- Na3(BF4)F2 (I-4): r2SCAN+rVV10 (remark: without LO-TO splitting) highest zone-center phonon 1101 cm-1
- Be2VO3F3 (I212121): r²SCAN (remark: without LO-TO splitting) highest zone-center phonon 1059 cm-1